{"formula": "gas-phase reaction NbBr5 + NH3 → NbBr4(NH2) + HBr", "xc": "transition-state theory on ωB97M-V//PBE0-D3(BJ)", "remark": "not checked against measurements; the barrier from the reactants' complex may be much higher", "decadic logarithm of the rate per molecule (s⁻¹) at T = 200 °C with 100 Pa of the co-reactant": -1.7, "decadic logarithm of the rate per molecule (s⁻¹) at T = 300 °C with 100 Pa of the co-reactant": -1.0, "decadic logarithm of the rate per molecule (s⁻¹) at T = 400 °C with 100 Pa of the co-reactant": -0.5}
{"formula": "4H-SiC", "sg": "P63mc", "case": "Si on C's site next to interstitial O, 4H polytype, charge 0, C1 symmetry, local vibrational mode: the highest of 3 found about its light atoms, an asymmetric Si-O-Si stretch", "xc": "r2SCAN", "remark": "the structure changed as it relaxed", "harmonic ¹⁶O → ¹⁸O isotope shift for the defect O atom [cm⁻¹]": -51.5, "isotopic shift Δν in the harmonic approximation (³⁰Si relative to ²⁸Si at the Si atom of the defect) [cm⁻¹]": -3.2, "isotopic shift Δν in the harmonic approximation (³⁰Si relative to ²⁸Si at a site 1.58 Å from the O of the defect) [cm⁻¹]": -4.2}
{"formula": "gaseous Ga(O)H", "case": "name: hydridooxogallium", "xc": "PBE0-D3(BJ)//ωB97X-D3(BJ)", "remark": "not checked against measurements", "vertical ionisation energy (VIE) [eV]": 9.94, "first adiabatic ionization energy [eV]": 9.71, "adiabatic electron affinity Eea [eV]": 0.79, "anion vertical detachment energy [eV]": 1.71}
{"formula": "gas-phase dissociative electron attachment e⁻ + RuCp(dmpd) → Ru(dmpd)⁻ + Cp", "case": "dmpd: 2,4-dimethylpentadienyl", "xc": "PBE0-D3(BJ)//ωB97X-D3(BJ)", "remark": "not checked against measurements", "thermochemical threshold at 0 K [eV]": 4.68}
{"formula": "w-AlN", "case": "Cl(N) center, neutral, Cl relaxed off-center, defect concentration 1 × 10²⁰ cm⁻³", "xc": "HSE06 (partly with r²SCAN force constants) + T-matrix and Boltzmann transport", "remark": "the same calculation in r2SCAN missed its lab check; the change in the bonds probably reaches beyond the atoms calculated", "in-plane (⊥ c) lattice thermal conductivity at 300 K [W/m·K]": 86.6, "lattice contribution to the thermal conductivity in the c direction at 300 K [W/m·K]": 99.3}
{"formula": "6-atom W cluster on bare WC(0001), ending in W", "case": "before reaction with the surface", "xc": "r²SCAN+rVV10", "remark": "this method missed its lab check; a larger cell may hold a lower, longer shape", "energy of the heaped or upright form less the flat-lying form [eV]": 1.12}
{"formula": "a Si dangling bond (backed by two C and one N) near the interface of nitrided SiO2 on 4H-SiC(11-20)", "case": "0.6 Å into the 4H-SiC from interface 1, total charge 0, reaction: Si• + H2O → Si-OH + H", "xc": "HSE06", "remark": "one path at one site in one model; an end point may not be fully relaxed; more than one step, with one saddle converged; not checked against measurements", "ETS − E(DB⁰) − E(H2O, gas) [eV]": 1.16}
{"formula": "rutile TiO2 with 2 Ti replaced by Al and 1 oxygen vacancy in a supercell of 8 formula units", "case": "lowest-energy configuration found, (110) film under +2% biaxial strain, space group Cm, ideal rutile axes with a ≤ b", "xc": "PBEsol", "remark": "the same calculation in PBEsol on the r2SCAN+rVV10 structure missed its lab check", "optical dielectric constant ε_opt (E ∥ a)": 5.61, "optical dielectric constant along the b axis": 5.61, "electronic (ion-clamped) permittivity along c": 6.33}
{"formula": "CoCp2 adsorbed on α-cristobalite SiO2(101) with 2.4 OSiMe3 and 2.4 OH per nm²", "case": "0.61 intact molecules per nm²", "xc": "r²SCAN+rVV10", "remark": "distant slab atoms move, so it may depend on the cell's size; one of several forms of this termination", "shortest non-bonded adsorbate H to surface H distance [angstrom]": 2.32, "largest Co-C bond length change, adsorbed minus free molecule [angstrom]": 0.028}
{"formula": "CuAu-type LiBi", "case": "structure optimized with r2SCAN", "xc": "r2SCAN", "Fermi velocity averaged over the Fermi surface [×10⁵ m/s]": 15.5}
{"formula": "amorphous InGaZnO4", "case": "In atom (bonded to 6 O; 2.54 Å from the defect) at interstitial H (charge +1; as a hydroxyl; nearest metals Zn at 2.3 Å, Zn at 2.4 Å, Zn at 2.5 Å, In at 2.5 Å and In at 2.7 Å)", "xc": "r2SCAN", "remark": "not checked against measurements; a learned potential made the glass; without the cell's charged background, about 0.2 eV higher per unit of positive charge; with the core hole its sign may differ", "In 1s binding energy shift without final-state effects, relative to the In average in the defect-free film [eV]": -0.01, "change in the atom's initial-state In 1s binding energy on introducing the defect [eV]": 0.07}
{"formula": "CH3CCH2N(CH3)CH3* → N(CH3)2* + CH3CCH2* on Ni/Si-terminated NiSi(111)", "xc": "rev-vdW-DF2", "remark": "this method missed its lab check", "Ea from the adsorbed reactant [eV]": 1.02}